First-principles data

When Cr<sub>2</sub>AcLaO<sub>6</sub> [P4<sub>2</sub>/mnm, No. 136] (transition: Néel) is calculated with r2SCAN disordered spins, mean field, the mean-field Néel temperature from disordered spins is 430 K.

We ran r2SCAN disordered spins on SrCaMnSb2 [Cc] (transition: Néel) and found that its mean-field Néel temperature from disordered spins is 295 K.

When ferric antimonate [I4<sub>1</sub>md, No. 109] (transition: Néel) is calculated with r2SCAN disordered spins, the mean-field Néel temperature from disordered spins is 446 K.

When LiMn2O3 [Immm] (transition: Néel) is calculated with r2SCAN disordered spins, mean field, the mean-field Néel temperature from disordered spins is 786 K.